{"formula": "Ag2Pd5(001) slab", "sg": "C2/c", "case": "3.6 Å thick", "xc": "EAM (force field)", "surface energy γ [J/m2]": 1.70}